{"formula": "moganite (SiO2)", "case": "holes", "xc": "HSE06 + spin-orbit coupling", "remark": "The holes are so heavy that they may hop rather than move in bands, which the calculation assumes", "Seebeck coefficient (1e+18 cm⁻³ doping, 300 K) [μV/K]": 760, "Seebeck coefficient (1e+19 cm⁻³ doping, 300 K) [μV/K]": 562, "Seebeck coefficient (1e+20 cm⁻³ doping, 300 K) [μV/K]": 366, "Seebeck coefficient (1e+21 cm⁻³ doping, 300 K) [μV/K]": 188}
{"formula": "LaPd5", "sg": "P6/mmm", "xc": "DFT-r2SCAN", "superconducting energy gap [meV]": 0.35, "relative spread of the superconducting gap [%]": 77, "London penetration length [nm]": 64, "SC coherence length (ξ) [nm]": 110, "electronic heat capacity coefficient renormalised by electron-phonon coupling [mJ/(K² mol of formula units)]": 28, "electronic density of states N(E_F) for both spin directions [per eV per atom]": 1.17}
{"formula": "Cd4OF6", "sg": "#137", "xc": "DFT-r2SCAN", "vibrational free energy at 50 K [meV atom⁻¹]": 42, "vibrational free energy at 100 K [meV atom⁻¹]": 39, "vibrational free energy at 200 K [meV atom⁻¹]": 25, "vibrational free energy at 298 K [meV atom⁻¹]": 0.0, "vibrational free energy at 600 K [meV atom⁻¹]": -116, "vibrational free energy at 1000 K [meV atom⁻¹]": -327}
{"formula": "beta-CeS2", "case": "at 600 K", "xc": "DFT-r2SCAN", "frequency at 50% cumulative lattice thermal conductivity [cm^-1]": 51, "frequency at 90% cumulative lattice thermal conductivity [cm^-1]": 126}
{"formula": "NdAsO4", "sg": "I41/a", "case": "electrons", "xc": "r2SCAN + spin-orbit coupling", "Seebeck coefficient (1e+18 cm⁻³ doping, 900 K) [μV/K]": -764, "Seebeck coefficient (1e+19 cm⁻³ doping, 900 K) [μV/K]": -566, "Seebeck coefficient (1e+20 cm⁻³ doping, 900 K) [μV/K]": -370, "Seebeck coefficient (1e+21 cm⁻³ doping, 900 K) [μV/K]": -183}
{"formula": "PbLa3VO8", "sg": "#63", "xc": "DFT-r2SCAN", "frequency of the highest polar LO mode [cm^-1]": 874}
{"formula": "ordered Ba0.5Sr1.5Si", "sg": "#26", "xc": "DFT-r2SCAN", "vibrational free energy at 50 K [meV atom⁻¹]": 21, "vibrational free energy at 100 K [meV atom⁻¹]": 14, "vibrational free energy at 200 K [meV atom⁻¹]": -13, "vibrational free energy at 298 K [meV atom⁻¹]": -51, "vibrational free energy at 600 K [meV atom⁻¹]": -214, "vibrational free energy at 1000 K [meV atom⁻¹]": -489}
{"formula": "Cs2UO4", "sg": "#139", "case": "at 300 K", "xc": "DFT-r2SCAN", "lattice thermal conductivity (k_L) [W/mK]": 3.8, "lattice thermal conductivity without isotope scattering [W/mK]": 3.8, "phonon thermal conductivity for a grain size of 100 nm [W/mK]": 3.1, "lattice contribution to the thermal diffusivity [mm²/s]": 2.2, "C_V [MJ/(m³ K)]": 1.74, "anharmonic linewidth/frequency (heat-capacity-weighted, %)": 2.6}